Simulation summary

Bi₄SnS₇ in P-3m1, no. 164 / M06-HF / calculated minimum direct energy gap: 5.003 eV
Cu₄Cd₂S₅Se in P3m1, no. 156 / GGA-PBEsol / DOS within ~0.4 eV of E_F: 0.672 states/eV per atom
Zn₄Pb₂SSe₅ in Cm, no. 8 / r²SCAN / formation energy: -0.7 eV/atom
C₁₀H₂₄P₂O₄ in C2/m, no. 12 / rVV10 / calculated minimum direct energy gap: 3.224 eV
HfGaNaTe₄ in Cm, no. 8 / HSE / calculated minimum direct energy gap: 0.868 eV
MoFePb₂O₆ in I4/m, no. 87 / r²SCAN / DOS within ~0.2 eV of E_F: 0.202 states/eV per atom / spin polarization ratio near the Fermi energy: -100 % / largest on-site spin moment: 3.927 μ_B
SbAlO₃ in R3m, no. 160 / vdW-DF3-opt2 / cell volume per atom: 11 Å3/atom
InZnAgPd in F-43m, no. 216 / PET-OMat-S (machine-learned potential) / formation energy: -0.3 eV/atom